wurtzite AlN with In on 8.33% of the cation sites and Lu on 8.33% of the cation sites (stress-free, one quasi-random Al40In4Lu4N48 cell) was studied in PBEsol (remark: the same calculation in r2SCAN+rVV10 missed its lab check), where its ε∞ perpendicular to c equals 5.02 and its εzz^∞ (z ∥ c) equals 5.25. wurtzite Zn0.67Mg0.33O with Sc on 4.17% of the cation sites and compensating vacancies on 2.08% of the cation sites (stress-free, one quasi-random Zn29Mg16Sc2O48 cell) was studied in HSE06 (remark: the same calculation in r2SCAN+rVV10 missed its lab check), where its ε∞ perpendicular to c equals 3.30 and its εzz^∞ (z ∥ c) equals 3.36. Within r2SCAN+rVV10, Ga-substituted wurtzite Al0.67Sc0.33N (8.33% cation-site substitution) ((0001) film at +2% biaxial strain, one quasi-random Al28Sc16Ga4N48 cell) (remark: this method missed its lab check) is found to have an ε∞ perpendicular to c of 5.12 and an εzz^∞ (z ∥ c) of 5.40. Within r²SCAN, Y-substituted wurtzite GaN (16.7% cation-site substitution) ((0001) film at +2% biaxial strain, one quasi-random Ga40Y8N48 cell) (remark: the same calculation in r2SCAN+rVV10 missed its lab check) is found to have an ε∞ perpendicular to c of 5.89 and an εzz^∞ (z ∥ c) of 5.87.